DFT results

According to an index that was given by hand, rhombohedral FeCoBe8AlSi (space group No. 160) (gap: HSE06, wavelength: 365, period: 100, width: 30, height: 150) (remark: a lower bound, with an index that was given by hand) has a wire-grid extinction ratio at 365 nm of 67.6 dB.
At the the Boltzmann equation for a metal (r2SCAN, scaled by Ziman's formula, with PBEsol's spin-orbit correction) level, rhombohedral Mg2HfN2 (space group No. 166) (spin-orbit: if heavy) shows a phonon-limited resistivity at 77 K by Ziman's formula in r2SCAN, with any correction for spin-orbit coupling of 1.20 μΩ cm.
At the r2SCAN+rVV10 level, orthorhombic Bi14O14(TeO3)4Te3 (space group No. 42) shows a calculated band gap of 0.50 eV.
At the DFT-r2SCAN level, hexagonal InAlO3 (space group No. 194) shows an electronic permittivity of 3.63, a lowest optical vibration at Γ of 96 cm⁻¹, a highest vibration at Γ, with the longitudinal shift of 783 cm⁻¹ and a mean frequency of the polar vibrations of 348 cm⁻¹.
According to DFT-HSE06, orthorhombic Cu2GeSe3 (copper germanium selenide) (space group No. 62) has a magnetic moment of 0.00 μB/atom.
According to DFT-r2SCAN, a (107) slab of tetragonal Be18Si5C14 (space group No. 115) (remark: may be polar) has a surface energy of 2.35 J/m2.
According to r2SCANh, monoclinic CaPbZrTiO6 (space group No. 4) has a calculated band gap of 3.46 eV.
At the DFT-r2SCAN level, TbScSe2 (space group C2/m) shows a shear modulus of 39 GPa and a Young's modulus of 103 GPa.
At the DFT-r2SCAN level, orthorhombic GaSi4As (space group No. 19) shows an electronic permittivity by r2SCAN of 11.53.
At the r2SCAN+U level, HgNpO4 (space group Immm) shows a largest atomic moment of 0.81 μB, a magnetisation of 0.00 T and a lead of parallel spins over the best other order of -2.5 meV per magnetic atom.
According to DFT-HSE06, rhombohedral CdAlBiTe (space group No. 160) has a calculated band gap of 0.65 eV.
At the DFT-r2SCAN level, BaLa3SbSi3O13 (space group P21) shows a bulk modulus of 78 GPa.
At the Boltzmann equation in PET-MAD, on a structure that the potential relaxed and DFT didn't level, orthorhombic CaBeBCN (space group No. 69) (temperature: 300) shows a share of the lattice thermal conductivity that is tunnelling between modes at 300 K by the Boltzmann equation in a learned potential of 2.36 %, a share of the heat-carrying phonons' scattering that is by four-phonon collisions at 300 K by the Boltzmann equation in a learned potential of 11.3 %, a free path beyond which half of the heat is carried at 300 K by the Boltzmann equation in a learned potential of 16.1 nm, a lattice thermal conductivity along a at 300 K by the Boltzmann equation in a learned potential of 29.17 W/(m K), a lattice thermal conductivity along b at 300 K by the Boltzmann equation in a learned potential of 20.54 W/(m K) and a lattice thermal conductivity along c at 300 K by the Boltzmann equation in a learned potential of 7.48 W/(m K).
According to r2SCAN+rVV10, YbBe2P2 (space group P-3m1) (temperature: 300, grain: 50) has a share of the heat-carrying phonons' scattering that is by four-phonon collisions at 300 K by the Boltzmann equation in r2SCAN of 5.5 %, a free path beyond which half of the heat is carried at 300 K by the Boltzmann equation in r2SCAN of 109.0 nm and a share of the lattice thermal conductivity in r2SCAN with dispersion forces at 300 K that is left in grains of 50 nm of 41 %.
According to r2SCAN+rVV10, Tl3GeTe3 (space group R-3) has a calculated band gap of 1.07 eV.
At the DFT-r2SCAN level, a (100) slab of cubic K2Ge2O3 (space group No. 199) shows a surface energy of 0.50 J/m2.
According to a model fitted to full electron-phonon transport (PBEsol, on bands fitted to HSE06's, with spin-orbit coupling), cubic ordered In0.25Al0.75Sb (space group No. 215) has a best power factor with holes, as a mean over directions, by a model fitted to full matrix elements of 24 μW/(cm K²).
According to r2SCAN+rVV10, hexagonal Sm3Ni6Sb5 (space group No. 176) has a volume of 19.6 Å³/atom.
According to DFT-r2SCAN, a (100) slab of cubic LiPd3H4 (space group No. 221) has a surface energy of 0.94 J/m2.
According to Boltzmann equation in the hybrid HSE06, monoclinic ZnGaGeN3 (space group No. 4) (temperature: 300) has a mean lattice thermal conductivity at 300 K by the Boltzmann equation in HSE06 of 77.23 W/(m K), a lattice thermal conductivity in HSE06 at 300 K in the worst direction of 74.3 W/(m K), a ratio of the best direction's lattice thermal conductivity to the worst's at 300 K by the Boltzmann equation in HSE06 of 1.10, a mean width of the phonons, as a share of their frequency, at 300 K by the Boltzmann equation in HSE06 of 0.52 % and a share of the lattice thermal conductivity that is tunnelling between modes at 300 K by the Boltzmann equation in HSE06 of 0.51 %.
According to DD-RSH-CAM with spin-orbit coupling, tetragonal ordered Ga0.5Al0.5Sb (space group No. 115) has a calculated band gap of 0.95 eV.
At the HSE06 with spin-orbit coupling where it matters, at 300 K level, cubic TiO2 (titanium dioxide) (space group No. 227) shows a density-of-states mass of the electrons in HSE06 of 1.62 mₑ.
According to r2SCAN+rVV10, orthorhombic Y2BiTe4 (space group No. 74) has a calculated band gap of 0.00 eV.
According to DFT-r2SCAN, hexagonal Sm3AgSiSe3S4 (space group No. 173) has a volume of 22.8 Å³/atom.